* cubic CaI₆MgRb₂ (Fm-3m): r2SCAN+rVV10 calculated bandgap 3.40 eV
* monoclinic CdS₅Si₂ (C2): HSEsol calculated bandgap 3.41 eV